crystal  case  method  remark  calculated change in E_g on adding as many holes to the undoped host in jellium [eV]  optical bandgap increase of the undoped host with as many holes in a homogeneous neutralizing background [eV]  conductivity effective mass of the undoped host with an equal hole concentration in jellium [m_0]  unscreened intraband plasma energy ħω_p of the undoped host cell charged with an equal number of holes in jellium [eV]
InSb:Zn (F-43m, N_Zn = 9.0×10²⁰ cm⁻³, 6.25% of In sites)  periodic doping, neutral charge state, lattice vectors held at pristine r2SCAN+rVV10 values, SOC off  LAK on r2SCAN geometries  the same calculation in HSE06 missed its lab check  -0.004  0.595  0.408  1.75